Calculations on F3 N1 S1 in Pnma, no. 62 with MGGAC yield a calculated smallest direct gap of 5.595 eV. With PET-MAD-S 1.6+D3(BJ) (machine-learned potential), we obtain for Cd1 Cu2 Ge1 S2 Te2 in Fmm2, no. 42 a bulk modulus of 62 GPa. Calculations on Mg3 O1 Si1 in Imma, no. 74 with r2SCAN yield an energy of formation of -1.14 eV per atom. Calculations on Cl3 Ge1 in R3̄, no. 148 with r²SCAN+D3(BJ) yield a median energy of the optical transitions of 9.176 eV. With PET-OMat-S (machine-learned potential), we obtain for Ag2Zn3In3 in R32 (on the lattice of Ag2Zn3Al3) a shear modulus (Hill average) of 44.75 GPa, a Young's modulus (Hill average) of 121.7 GPa, an elastic constant C11 of 201.1 GPa, an elastic constant C12 of 115.4 GPa, an elastic constant C13 of 119.2 GPa and an elastic constant C33 of 191.7 GPa. With PBEsol, we obtain for Al2TaC2 in C2/c a density of states within about 0.4 eV of the Fermi level of 0.275 states/eV per atom. With HSE06, we obtain for Cu3 S3 Te1 V1 in R3m, no. 160 a mean electron mass of 1.75 electron masses. With PET-OMat-S (machine-learned potential), we obtain for Ba2 Fe1 O6 Ru1 in P4/mmm, no. 123 (ordered P4/mmm structure with 67% unlike-atom pairs) a volume of 13.3 Å³ per atom. Calculations on HfTi3C3Si in R3m (+0.5% uniaxial strain along [0001]) with PBEsol yield a density of states within about 0.2 eV of the Fermi level of 0.292 states/eV per atom, an energy relative to the unstrained cell of 0.311 meV/atom and a uniaxial stress, positive in tension of 1.565 GPa. Calculations on C₁₂H₁₄N₄O₆Hg in P1̄, no. 2 with rVV10 yield a mean electron mass of 1.74 electron masses. With DD-RSH-CAM, we obtain for Pt2 Si2 Ti1 Zr1 in P4̄m2, no. 115 a calculated smallest direct gap of 1.495 eV. Calculations on Fe2 Se3 Tl1 in Cmcm, no. 63 (cell parameters taken from Fe₂TlS₃) with PBEsol+DMFT yield a largest lasting moment of a d shell in the paramagnet of 0.734 μB, a largest instantaneous moment of a d shell of 1.983 μB and a mass enhancement of the quasiparticles of 1.857. Calculations on Hf1 Mo1 Se8 Ti2 in Cm, no. 8 with HSE06 (remark: doubtful: it includes the strain energy of another functional's geometry) yield an energy of formation of -1.02 eV per atom. Calculations on Al2 Ga1 Mn1 in I4/mmm, no. 139 with HSE06 (remark: doubtful; without LO-TO splitting) yield a top optical phonon of 294 cm⁻¹. With r2SCAN, we obtain for Cr1 Cs2 F4 in I4/mmm, no. 139 (remark: not the ground state) a volume of 19.7 Å³ per atom. With PET-OMat-S (machine-learned potential), we obtain for Br6 Cr1 Cs2 In1 in Fm3̄m, no. 225 (remark: not the ground state) a longitudinal speed of sound in a polycrystal of 2.507 km/s, a transverse speed of sound in a polycrystal of 1.366 km/s and an elastic Debye temperature of 136.6 K.